orthorhombic hafnium disilicide (HfSi2) in Cmcm, orthorhombic, free-standing 0.55 nm thick (001) film, 3 atomic layers, 300 K, current along [100] by RPBE on rescaled r2SCAN geometries (remark: not checked against measurements) → ballistic-limit G/W 5.51 G₀/nm, Sharvin conductance per unit cross section GSh/A 0.775 ×10¹⁵ S/m², ballistic conductance per area normalized to the bulk value 2.04, σ/σ_bulk in the constant relaxation time approximation with τ = τ_bulk 1.81
cubic OsAl in Pm-3m, cubic, free-standing 0.43 nm thick (111) film, 5 atomic layers, both faces Al-terminated, 300 K, current along [1-21] by r2SCAN meta-GGA (remark: not checked against measurements; magnetic here, unlike the bulk, perhaps spuriously; functionals differ widely on its moments) → ballistic-limit G/W 5.20 G₀/nm, Sharvin conductance per unit cross section GSh/A 0.932 ×10¹⁵ S/m², ballistic conductance per area normalized to the bulk value 0.683, σ/σ_bulk in the constant relaxation time approximation with τ = τ_bulk 0.435, percentage of ballistic conductance carried by majority-spin electrons 45 %
tetragonal ditantalum silicide (Ta2Si) in I4/mcm, tetragonal, free-standing 0.78 nm thick (101) film, 12 atomic layers, both faces Ta-terminated and cut 0.34 Å above the next Si layer, 300 K, current along [1-1-1] by PBEsol on rescaled r2SCAN geometries (remark: not checked against measurements) → ballistic conductance per unit width at E − EF = -0.2 eV 3.97 G₀/nm, ballistic conductance per unit width at E − EF = -0.1 eV 4.24 G₀/nm, ballistic conductance per unit width at E − EF = +0.1 eV 4.00 G₀/nm, ballistic conductance per unit width at E − EF = +0.2 eV 3.98 G₀/nm
cubic nickel (Ni) in Fm-3m, cubic, free-standing 1.8 nm thick (111) film, 9 atomic layers, 300 K, current along [1-21] by r2SCAN on rescaled PBEsol geometries (remark: not checked against measurements) → ballistic-limit G/W 33.2 G₀/nm, Sharvin conductance per unit cross section GSh/A 1.42 ×10¹⁵ S/m², ballistic conductance per area normalized to the bulk value 0.847, σ/σ_bulk in the constant relaxation time approximation with τ = τ_bulk 0.900, percentage of ballistic conductance carried by majority-spin electrons 37 %
hexagonal Al3Ir in P63/mmc, hexagonal, free-standing 1.2 nm thick (10-10) film, 10 atomic layers, both faces Al-terminated, 300 K, current along [1-210] by r2SCAN meta-GGA (remark: not checked against measurements; partly reconstructed from the ideal cut) → ballistic-limit G/W 5.09 G₀/nm, Sharvin conductance per unit cross section GSh/A 0.328 ×10¹⁵ S/m², ballistic conductance per area normalized to the bulk value 1.40, σ/σ_bulk in the constant relaxation time approximation with τ = τ_bulk 1.30
hexagonal titanium (Ti) in P63/mmc, hexagonal, free-standing 0.23 nm thick (0001) film, 1 atomic layer, 300 K, current along [11-20] by PBEsol on rescaled r2SCAN geometries (remark: not checked against measurements) → ballistic conductance per unit width at E − EF = -0.2 eV 5.35 G₀/nm, ballistic conductance per unit width at E − EF = -0.1 eV 5.50 G₀/nm, ballistic conductance per unit width at E − EF = +0.1 eV 6.32 G₀/nm, ballistic conductance per unit width at E − EF = +0.2 eV 6.87 G₀/nm
tetragonal tantalum arsenide (TaAs) in I41md, tetragonal, free-standing 0.59 nm thick (001) film, 4 atomic layers, unlike faces with the top one Ta-terminated, with 8.4 H atoms/nm² adsorbed in an ordered layer on the top face, 300 K, current along the more conductive in-plane <100> axis by PBEsol + non-self-consistent spin-orbit coupling on rescaled r2SCAN geometries (remark: not checked against measurements; functionals differ widely on its moments; run without spin, though it may be magnetic) → ballistic conductance per unit width at E − EF = -0.2 eV 3.89 G₀/nm, ballistic conductance per unit width at E − EF = -0.1 eV 4.87 G₀/nm, ballistic conductance per unit width at E − EF = +0.1 eV 3.93 G₀/nm, ballistic conductance per unit width at E − EF = +0.2 eV 2.95 G₀/nm
cubic purple plague (AuAl2) in Fm-3m, cubic, free-standing 1.04 nm thick (111) film, 9 atomic layers, both faces Al-terminated and cut 0.87 Å above the next Au layer, 300 K, current along [1-21] by PBEsol + non-self-consistent spin-orbit coupling on rescaled r2SCAN geometries (remark: not checked against measurements) → ballistic conductance per unit width at E − EF = -0.2 eV 7.39 G₀/nm, ballistic conductance per unit width at E − EF = -0.1 eV 7.33 G₀/nm, ballistic conductance per unit width at E − EF = +0.1 eV 8.61 G₀/nm, ballistic conductance per unit width at E − EF = +0.2 eV 6.95 G₀/nm
orthorhombic zirconium disilicide (ZrSi2) in Cmcm, orthorhombic, free-standing 0.84 nm thick (110) film, 14 atomic layers, both faces Si-terminated and cut 0.37 Å above the next Si layer, 300 K, current along [001] by RPBE on rescaled r2SCAN geometries (remark: not checked against measurements) → ballistic conductance per unit width at E − EF = -0.2 eV 5.34 G₀/nm, ballistic conductance per unit width at E − EF = -0.1 eV 4.20 G₀/nm, ballistic conductance per unit width at E − EF = +0.1 eV 4.56 G₀/nm, ballistic conductance per unit width at E − EF = +0.2 eV 3.94 G₀/nm
trigonal ditantalum nitride (Ta2N) in P-3m1, trigonal, free-standing 0.44 nm thick (10-10) film, 5 atomic layers, both faces Ta-terminated and cut 0.89 Å above the next Ta layer, 300 K, current along [0001] by PBEsol + non-self-consistent spin-orbit coupling on rescaled r2SCAN geometries (remark: not checked against measurements) → ballistic conductance per unit width at E − EF = -0.2 eV 5.25 G₀/nm, ballistic conductance per unit width at E − EF = -0.1 eV 4.98 G₀/nm, ballistic conductance per unit width at E − EF = +0.1 eV 4.63 G₀/nm, ballistic conductance per unit width at E − EF = +0.2 eV 4.37 G₀/nm
trigonal Cu2Al3 in P-3m1, trigonal, free-standing 0.43 nm thick (10-10) film, 4 atomic layers, both faces Al-terminated, 300 K, current along [0001] by RPBE on rescaled r2SCAN geometries (remark: not checked against measurements) → ballistic-limit G/W 4.36 G₀/nm, Sharvin conductance per unit cross section GSh/A 0.779 ×10¹⁵ S/m², ballistic conductance per area normalized to the bulk value 1.27, σ/σ_bulk in the constant relaxation time approximation with τ = τ_bulk 1.33
ScAl in Pm-3m, free-standing 1.07 nm thick (111) film, 11 atomic layers, both faces Al-terminated, 300 K, current along [10-1] by PBEsol on rescaled r2SCAN geometries (remark: not checked against measurements) → ballistic conductance per unit width at E − EF = -0.2 eV 3.84 G₀/nm, ballistic conductance per unit width at E − EF = -0.1 eV 3.81 G₀/nm, ballistic conductance per unit width at E − EF = +0.1 eV 3.90 G₀/nm, ballistic conductance per unit width at E − EF = +0.2 eV 1.81 G₀/nm